1. Ag6TeO8 (R-3), neutral Vac_{Ag} defect, 30-atom cell: DFT (PBEsol) average displacement of first-nearest-neighbor atoms away from the defect site 0.085 angstrom, displacement d_max of the most displaced host atom 0.173 angstrom
2. Y6As2PS3 (P-1), neutral Vac_{Y} defect (next to 3 As and 3 S), 36-atom cell: r2SCAN meta-GGA average displacement of first-nearest-neighbor atoms away from the defect site 0.030 angstrom, displacement d_max of the most displaced host atom 0.086 angstrom
3. AuNi, thin film exposing the (001) face, about 14 Å thick, with Cu for the outermost Au: HSE06 hybrid DFT (remark: doubtful) vacuum work function 3.99 eV
4. Hf5Al11 (P4mm), Ni substituting for Al (site 2 of 7), 1 in 22: r2SCAN meta-GGA DOS within ~0.4 eV of EF 0.364 states/eV per atom
5. AlGa2MgCa, thin film exposing the (100) face, about 11 Å thick, with In for the outermost Al: DFT (PBEsol) average distance from each atom to its closest neighbor 2.696 angstrom, z_max − z_min of the atomic positions 9.085 angstrom, shortest interatomic distance between a substituted site and the remainder of the film 2.724 angstrom
6. ordered Ga0.5Al0.5P0.25Sb0.75 (Cm), (010) facet, 8.4 Å film: DFT (PBEsol) calculated band gap 0.69 eV
7. NbYSi (P4/nmm), (100) facet, 9.9 Å film: HSE06 hybrid DFT calculated band gap 0.00 eV
8. U2Co3Si (P63/mmc), (10-10) surface, 13.1 Å film: DFT (PBEsol) γ_surf 2.53 J/m2
9. PtCo2Fe3 (P-3m1), (10-10) facet, 7.0 Å film: DFT (PBEsol) (remark: doubtful: the result may have an error that comes from the set-up or the analysis) largest on-site spin moment 2.970 Bohr magnetons
10. NiThSi (I41md), (110) facet, 7.1 Å film: DFT (PBEsol) DOS within ~0.2 eV of EF 0.944 states/eV per atom
11. La2AsSe (P4/mmm), neutral Vac_{As} defect, 32-atom cell, from the pure elements: DFT (PBEsol) formation energy E_f 3.69 eV
12. La2ScRh4Ge3 (C222), Sb substituting for Ge (8-fold site), 1 in 9: r2SCAN meta-GGA unit-cell edge length a 5.960 angstrom, cell length b 5.958 angstrom, c-axis length 10.90 angstrom, average nearest-neighbor distance at the 8-coordinate dopant site 2.870 angstrom, ΔV_atom/V_atom 1.301 %
13. AlSc5N6 (P-3m1), Cd_{Sc} defect (site 3 of 3), 1 in 20: vdW-DF3-opt1 (remark: doubtful: it includes the strain energy of another functional's geometry) energy of substitution 6.74 eV
14. NbCrCa2O6 (P21/c), neutral Vac_{Cr} defect, 40-atom cell: r2SCAN meta-GGA (remark: not the ground state) total spin moment per cell 6 Bohr magnetons, largest on-site spin moment 1.812 Bohr magnetons
15. Mo3NbS4Se4 (P-6m2), neutral S_{Se} defect (next to 3 Mo), 36-atom cell: r2SCAN+D3(BJ) DOS within ~0.4 eV of EF 0.208 states/eV per atom
16. KInP (C2/m): optB86b-vdW calculated largest gap near EF 0.589 eV, calculated HOMO-LUMO gap 0.589 eV